CsCl-type NiAl(110) / one sheet of 2H-TaS2 / CsCl-type NiAl(110) junction, listed bottom to top, matched 4:5:4 in surface cells, largest strain 1.4%, twist angles 25° then 25° between close-packed rows of neighbouring layers, using the sheet's zigzag rows by r2SCAN+rVV10 (remark: an idealized interface) -> area-normalized net Bader charge of the bottom NiAl slab 3.4 e/nm², net Bader charge per area of the 2H-TaS2 -6.9 e/nm², net Bader charge per unit area of the upper NiAl 3.4 e/nm²
CsCl-type NiAl(110) / about 5 Å of melt-quenched TaN / CsCl-type NiAl(110) junction, lowest total energy among 3 small samples, stack order bottom → top, close-packed rows aligned parallel by r2SCAN (remark: a learned potential made the glass; the film has reacted with the leads) -> area-normalized net Bader charge of the bottom NiAl slab 0.4 e/nm², net Bader charge of the TaN normalised by interface area 0.0 e/nm², net Bader charge per unit area of the upper NiAl -0.4 e/nm²
CsCl-type NiAl(110) / Al-terminated θ-CuAl2(110) junction, bottom-up layer order, 7:4 surface-cell ratio, up to 2.6% applied strain, close-packed rows parallel by r2SCAN (remark: an idealized interface; a lower structure may exist) -> area-normalized net Bader charge of the bottom NiAl slab -0.6 e/nm², net Bader charge per unit area of the upper CuAl2 0.6 e/nm²